formula, symmetry, case, theory, remark, result, experimental value
ordered In₀.₅Ga₀.₂₅Al₀.₂₅Sb, Amm2, (001) plane strained biaxially by +1%, MACE-MPA-0 (machine-learned potential), without LO-TO splitting, ω_max(Γ) 277 cm⁻¹, -
gamma-InSe, R3m, -, LDA, -, computed Eg (direct) 0.217 eV, smallest direct gap = 1.35 eV (rhombohedral)
NiRh₃Co₄, P4mm, -0.75% uniaxial deformation along [110], PBEsol, -, DOS within ~0.2 eV of EF 1.440 states/eV per atom; DOS spin polarization near EF -22.16 %; largest local magnetic moment (spin contribution) 1.660 μ_B; E(ε) − E(0) 0.510 meV per atom; uniaxial stress (tension positive) -1.790 GPa, -
Cs₂PdF₃Cl, Amm2, -, PET-MAD-S 1.6 (machine-learned potential), -, bulk modulus 19 GPa, -
C₆H₄S₄, P-1, -, r²SCAN+D3(BJ), -, frequency of the lowest Γ-point optical mode (negative values denote imaginary frequencies) 22.47 cm⁻¹, -
HfTi2B4, Immm, -, MACE-MPA-0 (machine-learned potential), -, modulus of rigidity (Hill average) 187.6 GPa; Hill Young's modulus EH 441.4 GPa; Hill-averaged Poisson ratio 0.176; longitudinal sound velocity vl (polycrystalline) 8.059 km s⁻¹; transverse elastic wave velocity in the polycrystal 5.052 km s⁻¹; elastic-constant Debye temperature TD 762.6 K, -
In₃IrO₆, R-3, -, LAK, -, computed band gap 0.4 eV, -
Ba₃La₆CoRu₂, P-31m, -, r2SCAN, -, atomic volume 38 Å^3/atom, -
Ru5Ir2Ni, R-3m, -, r2SCAN, -, DOS within ~0.2 eV of EF 1.468 states/eV per atom, -
ordered Cs₀.₅Rb₀.₅LaO₂, P-6m2, -, MACE-MPA-0 (machine-learned potential), -, C44 16.62 GPa; Hill-averaged Poisson ratio 0.289; longitudinal sound velocity vl (polycrystalline) 4.295 km s⁻¹; transverse elastic wave velocity in the polycrystal 2.339 km s⁻¹; elastic-constant Debye temperature TD 282.0 K, -
TaPt₂Al₃, P4/mmm, constrained to the TaCo₂Al₃ lattice, PBEsol, -, DOS within ~0.2 eV of EF 0.385 states/eV per atom, -
SbScO₃, R3m, -, r2SCAN, -, atomic volume 15 Å^3/atom, -